With SevenNet-0+D3(BJ) (machine-learned potential), we obtain for BaCaW2S8 (space group I-4) a modulus of rigidity (Hill average) of 5.46 GPa, a VRH-averaged elastic modulus E of 15.67 GPa, a highest phonon frequency at q = 0 for the cell used in the calculation of 471.1 cm⁻¹ and a Poisson's ratio νH in the Hill approximation of 0.434. Calculations on BaCaGe2O6 (space group Fm-3m) with HSE06 yield a heat of formation of -2.2 eV/atom. Calculations on Sr2AlVO6 (space group Fm-3m) (on the lattice of Sr2AlTaO6) with MS2 yield a calculated band gap of 1.4 eV. With PBEsol, we obtain for Cu2ZnCdV2O8 (space group C2/m) (remark: doubtful: two programs disagree under PBEsol) a total (electronic + ionic) dielectric constant of 16.